DFT results

Within r2SCAN+rVV10 with independent particles and r2SCAN+rVV10's gap, at long wavelengths, KAuHg2H2 in Immm, no. 71 is found to have an independent-particle birefringence Δn in the long-wavelength limit of 0.811 and a static refractive index in the independent-particle approximation of 3.07.
As8O11 in P1, no. 1 was studied in r2SCAN with independent particles and G0W0's gap, at long wavelengths, where its independent-particle birefringence Δn in the long-wavelength limit equals 0.072 and its static refractive index in the independent-particle approximation equals 1.92.